Calculated properties

[r2SCAN+rVV10] Ca₉O₂Sn₃ (space group P3̄m1): magnetization M = 0.00 μB per atom
[r2SCAN] ordered RhSn₀.₅Ge₀.₅ (space group P2₁), Heᵢ defect: binding energy of a single interstitial He atom = -3.44 eV, relaxation volume Ω_rel of an interstitial helium atom = 15.1 Å^3